ordered LiMg0.25Zn0.25Cd0.5As [#121]
functional: HSEsol
cell volume per atom: 19.0 A^3/atom

NiCu2Al [#8]
functional: DFT-HSE06
density of states within about 0.4 eV of the Fermi energy: 0.286 states/eV per atom

YbIn3, (111) thin film, about 8 Å thick
functional: DFT-HSE06
work function φ: 3.59 eV

InAlS2 [C2], (100) surface, 20.0 Å film
functional: HSEsol
ionization energy: 4.91 eV

Ti3Pt2Zn [#51], hafnium-for-titanium substitution (Hf(Ti)) (next to 4 Pt, 4 Ti and 4 Zn), 1 in 12
functional: DFT-r2SCAN
remark: doubtful
M_tot per cell: 7.518 μB
highest spin moment of any atom: 0.629 μB

La5Zn3 [#123], gallium-for-zinc substitution (Ga(Zn)) (site 1 of 2), 1 in 12
functional: DFT-PBEsol
density of states within about 0.4 eV of the Fermi energy: 1.035 states/eV per atom

MgAu2ZnAl [P3m1]
functional: DFT-r2SCAN
unit-cell parameter a: 4.454 Å
c: 5.223 Å

PdNiF2 [#166], (11-20) face, 7.1 Å film
functional: DFT-PBEsol
avg. NN distance rNN: 2.055 Å
film thickness measured between the outermost atomic centers: 5.794 Å
smallest interatomic separation: 1.885 Å

ordered YIn1.5Al1.5N4 [#81], neutral vacant aluminum site (Va(Al)) (site 1 of 2), 32-atom cell
functional: DFT-PBEsol
M_tot per cell: 3 μB
highest spin moment of any atom: 0.524 μB

Zr4IrPt [#124]
functional: DFT-r2SCAN
unit-cell parameter a: 6.581 Å
c: 5.609 Å

wolframite-type nickel molybdate, calcium-for-molybdenum substitution (Ca(Mo)), 1 in 4
functional: DFT-r2SCAN
remark: not the ground state
M_tot per cell: 4 μB
highest spin moment of any atom: 0.995 μB

AgCu5 [#38], (010) face, 5.3 Å film
functional: DFT-r2SCAN
remark: doubtful
density of states within about 0.2 eV of the Fermi energy: 0.397 states/eV per atom

ScTa4Fe5 [P4/mmm], (101) surface, 8.9 Å film
functional: DFT-PBEsol
density of states within about 0.2 eV of the Fermi energy: 0.935 states/eV per atom
spin polarization P close to the Fermi level: 16.08 %
highest spin moment of any atom: 1.981 μB

YAg2Al [#225], (110) face, 11.9 Å film
functional: LDA (VWN)
density of states within about 0.2 eV of the Fermi energy: 0.524 states/eV per atom

SrAl5Ga [P4mm]
functional: r²SCAN-L
density of states within about 0.4 eV of the Fermi energy: 0.295 states/eV per atom

Fe2Pd3Au [#123], (110) face, 5.8 Å film
functional: DFT-r2SCAN
avg. NN distance rNN: 2.612 Å
film thickness measured between the outermost atomic centers: 4.186 Å
smallest interatomic separation: 2.513 Å

CsCaMnCl6 [#5]
functional: DFT-PBEsol
remark: doubtful
electron band mass: 4.80 m_e

ordered W0.5Mo0.5Al [#99]
functional: DFT-PBEsol
remark: without LO-TO splitting
ω_max(Γ): 363 1/cm

MgMnCr4Se8 [I-4m2], Co substituting for Cr, 1 in 8
functional: DFT-HSE06
calculated maximum gap around the Fermi energy: 0.909 eV
calculated occupied-unoccupied gap: 0.909 eV
M_tot per cell: 31 μB
highest spin moment of any atom: 4.443 μB

Pt2PdTe6, (11-20) thin film, about 10 Å thick ({10-10} on the underlying hexagonal axes)
functional: DFT-PBEsol
work function φ: 4.87 eV

KCrTe2 [#166]
functional: B3LYP
magnetization M: 0.75 Bohr magnetons per atom

CuMoO4 [Cmcm]
functional: HSE03
highest spin moment of any atom: 0.764 μB

beta-cobalt pyroarsenate, (110) face, 14.9 Å film
functional: r²SCAN+rVV10
remark: doubtful: the cells may differ in a second way, such as a distortion that only some of them made, so their differences needn't come from the stated change
ionization energy: 6.17 eV

CaSc4Ga5 [#123], (110) face, 4.8 Å film
functional: r²SCAN-L
work function φ: 3.52 eV

KGaSe2 [#15], (001) face, 10.7 Å film
functional: optB88-vdW
calculated minimum vertical band gap: 2.537 eV

Ir2PdZn4 [#139]
functional: HISS
density of states within about 0.4 eV of the Fermi energy: 0.142 states/eV per atom

CrMnRh6 [#187], neutral vacant rhodium site (Va(Rh)) (site 2 of 2), 24-atom cell
functional: PBEsol+DMFT
largest paramagnetic-state d-shell local moment at long times: 3.566 μB
maximum equal-time d-shell moment: 3.758 μB

WAgCu [#107], (110) face, 13.5 Å film
functional: SCAN+rVV10
work function φ: 4.55 eV

V8Co [#139]
functional: DFT-PBEsol
remark: without LO-TO splitting
ω_max(Γ): 304 1/cm

Ta2NbO6 [#136]
functional: MACE-MPA-0 (machine-learned potential)
remark: without LO-TO splitting
ω_max(Γ): 685 1/cm

La8Zn [#139], (110) face, 22.6 Å film
functional: HSEsol
density of states within about 0.2 eV of the Fermi energy: 1.072 states/eV per atom

Y6Si2CI6 [C2/m]
functional: r²SCAN+D3(BJ)
cell volume per atom: 30.6 A^3/atom